## ring-opening reaction of cyclo[C(C)CCCHCHCH]* to adsorbed CCCHCHCHCC over Ru(10-15)
harmonic transition-state theory on rev-vdW-DF2 results
remark: this method missed its lab check on barriers
decadic logarithm of the forward rate coefficient in s⁻¹ at 200 °C: 4.3
decadic logarithm of the forward rate coefficient in s⁻¹ at 300 °C: 5.9
decadic logarithm of the forward rate coefficient in s⁻¹ at 400 °C: 7.0
log10 of the reverse rate constant in s⁻¹ at 300 °C: 6.0